Crystal	Space group	System	Functional	BEEF-vdW ensemble spread in ΔE_ads(NH3) [eV]
(0001) Mo2Co3Si surface	P63/mmc	slab: large	the study of adsorption in BEEF-vdW (on RPBE's structures)	0.17